DFT results

TaNbRhAu in No. 99 by DFT-r2SCAN (remark: elastically unstable) => density 14.1 g/cc
C18H10FeN6Pd in No. 58 by r2SCAN+rVV10 => density 1.85 g/cc
Ag2ZnF5 in Cc by DFT-r2SCAN => density 5.75 g/cc
Ba2Cu3GaSn4 in No. 115 by DFT-r2SCAN => density 6.96 g/cc
copper(I) phosphate in No. 164 by DFT-r2SCAN => density 5.22 g/cc
LaNiSb2 in No. 139 by DFT-r2SCAN => density 7.43 g/cc
SrLaAgTeSe2 in No. 63 by r2SCAN+rVV10 (remark: elastically unstable) => density 5.75 g/cc
VMo2Se2S4 in P3m1 by r2SCAN+rVV10 => density 5.05 g/cc
ferric vanadate-IV by r2SCAN+U (remark: elastically unstable) => density 4.76 g/cc; vs experimental value: FeVO4 (phase not stated): density 3.65 g/cm³ (crystalline phase)
germania in No. 9 by DFT-r2SCAN (remark: elastically unstable) => density 3.59 g/cc; vs experimental value: GeO2 (phase not stated): density 4.28 g/cm³
BaAg2SiTe2S2 in No. 42 by r2SCAN+rVV10 => density 5.40 g/cc
Sr2NiF8 in No. 12 by r2SCAN+U (remark: elastically unstable) => density 4.01 g/cc
Sb6O13 in No. 44 by DFT-r2SCAN => density 5.69 g/cc
CuAuGa2S4 in I-4 by DFT-r2SCAN => density 5.53 g/cc
Ba8P5 in No. 12 by r2SCAN+rVV10 => density 3.66 g/cc
MnCu4Ga in Cmmm by DFT-r2SCAN => density 8.45 g/cc
KLiPbS2 in No. 12 by r2SCAN+rVV10 (remark: elastically unstable) => density 4.05 g/cc
InTa4Te4Se4 in F-43m by r2SCAN+rVV10 => density 8.19 g/cc
AgBi3 in Imm2 by r2SCAN+rVV10 => density 10.6 g/cc
AgAuSn2Se4 in No. 42 by r2SCAN+rVV10 => density 6.60 g/cc
Ca2PdGa7 in No. 115 by DFT-r2SCAN => density 5.80 g/cc
Ba3Nb2O7 in No. 65 by r2SCAN+rVV10 => density 6.52 g/cc
MnPd2Te6 in C2/m by r2SCAN+rVV10 (remark: elastically unstable) => density 7.15 g/cc
BaCuMnSe3 in No. 11 by DFT-r2SCAN => density 5.64 g/cc